DFT results

| Formula | Symmetry | Case | Functional | Remark | Result |
|---|---|---|---|---|---|
| MgBeHg4S6 | Cm, no. 8 | - | DFT-PBEsol | - | transverse elastic wave velocity in the polycrystal 1.786 km s⁻¹; Debye temperature from elastic constants 212.0 K; direction-averaged hole mass mh (harmonic mean) 0.322 m_0 |
| ordered CdS0.75Se0.25 | Pm, no. 6 | neutral S vacancy (site 3 of 3), 32-atom cell, μi = μi(pure element) | r2SCAN+rVV10 | - | defect formation energy 3.1 eV |
| Ba3CaSe4 | Cmmm | - | PET-MAD-S 1.6 (machine-learned potential) | - | atomic volume 34 Å³ per atom |
| SrLaAgSe3 | Cmcm, no. 63 | neutral H interstitial defect, 36-atom cell, μi = μi(pure element) | DFT-PBEsol | - | defect formation energy 1.6 eV |
| Cd5B3O9F | Cm, no. 8 | neutral Cd vacancy (next to 6 O), 36-atom cell, μi = μi(pure element) | MACE-MPA-0 (machine-learned potential) | - | defect formation energy 3.7 eV |
| PdF4 | I41md, no. 109 | substitutional Ag on the Pd site, 1/8 substitution | SOGGA | doubtful: it includes the strain energy of another functional's geometry | ΔE_sub 2.0 eV |
| Ca4GeS5 | I4, no. 79 | (100)-oriented surface, 13.3-Å-thick slab | DFT-PBEsol | - | conduction band minimum below the vacuum level 2.4 eV |
| Mn3Ge2 | R-3m, no. 166 | (10-11)-oriented surface, 4.2-Å-thick slab | DFT-PBEsol | doubtful: the cells may be in different spin or electronic states, so their differences needn't come from the stated change | magnetization M 0.0 μ_B/atom |
| Ga4AlAsSb4 | Cm | neutral Sb-on-Ga antisite (site 2 of 4), 30-atom cell, from the pure elements | hybrid DFT (HSE06) | doubtful: it includes the strain energy of another functional's geometry | defect formation energy 2.3 eV |
| Ca2Pt2Cd | Immm, no. 71 | (010)-oriented surface, 8.7-Å-thick slab | hybrid DFT (HSE06) | - | mean density of states in a window of roughly ±0.2 eV centred on EF 0.263 states/eV per atom |
| KAg2VO4 | I-42m, no. 121 | (100)-oriented surface, 5.8-Å-thick slab | DFT (r2SCAN) | - | conduction band minimum below the vacuum level 4.0 eV |
| Mn5Si3-type Zr5Si3 | - | substitutional Pt on the Si site, 1/12 substitution | DFT-PBEsol | - | ΔE_sub 0.7 eV |